DFT results

| formula | space group | system | method | mean nearest-neighbour distance [Å] | slab thickness between the outermost nuclei [Å] | shortest interatomic distance [Å] |
|---|---|---|---|---|---|---|
| monoclinic YInSe₃(010) surface | P2₁/m | 14.5 Å thin film | r2SCAN | 2.654 | 13.12 | 2.480 |
| trigonal Pt₃SeTe₅(10-10) surface | P31m | 12.1 Å thin film | r2SCAN | 2.572 | 10.17 | 2.465 |
| monoclinic Zr₂VN₂(100) surface | C2/m | 9.0 Å thin film | r2SCAN | 2.070 | 7.639 | 1.997 |
| triclinic MgTiO₃(100) surface | P-1 | 5.0 Å thin film | HSE06 | 1.817 | 3.857 | 1.740 |
| alpha-CsReO₄(001) surface | - | 11.0 Å thin film | r2SCAN | 1.965 | 9.304 | 1.737 |
| trigonal Ca₂NiC₂(010) surface | P-3m1 | 6.6 Å thin film | PBEsol | 1.901 | 4.617 | 1.304 |
| Li2RaSiS4 | I-42m | (100) surface, 6.6 Å film | r2SCAN | 2.328 | 5.905 | 2.100 |
| cubic Sc₂RhZn(110) surface | Fm-3m | 9.2 Å thin film | r2SCAN | 2.700 | 7.035 | 2.586 |
| ZrRh2 | Pnma | (100) surface, 5.5 Å film | PBEsol | 2.623 | 4.094 | 2.528 |
| monoclinic Ba₃Pd₂Ge₄(110) surface | C2/m | 11.9 Å thin film | r2SCAN | 2.742 | 10.75 | 2.424 |
| Ni8Sb | I4/mmm | (001) surface, 5.4 Å film | r2SCAN | 2.421 | 4.280 | 2.396 |
| zircon-type CeSiO₄(100) surface | - | 10.5 Å thin film | r2SCAN | 1.733 | 9.315 | 1.622 |